DFT results

## Sn3Si5Ge8 in I-4, B substituting for Si (site 2 of 3), 1 in 10
hybrid DFT (HSE06) results
calculated maximum gap around the Fermi energy: 0.804 eV
calculated E_LUMO − E_HOMO: 0.000 eV

## Sr2Cu4Ga3Sn in P-4m2
PET-OMAD-S (machine-learned potential) results
remark: doubtful: the cell is unstable against strain in DFT
bulk modulus B: 66 GPa

## Cs2LiCrI6 in P-3m1, tellurium on the iodine site, 1 in 18
r2SCAN+rVV10 results
M_tot per cell: 10 μB
maximum spin magnetic moment on a single atom: 3.199 μB

## UPtAl in P-62m, neutral platinum vacancy (next to 3 Al and 6 U), 27-atom cell, from the pure elements
DFT (r2SCAN) results
remark: doubtful: it includes the strain energy of another functional's geometry
formation energy E_f: 5.09 eV